Calculated properties

We ran r2SCAN on a nearest-neighbor Al_Si–Al_Si pair in diamond cubic Si (M_tot = 1 μ_B at q = -1, M_tot = 0 μ_B at q = -2) (remark: the pair isn't bound at some charges; one charge would lose its carrier to a band; this method missed its lab check) and found that its transition level above valence band (-1/-2) is 0.83 eV and its transition level below conduction band (-1/-2) is -0.05 eV.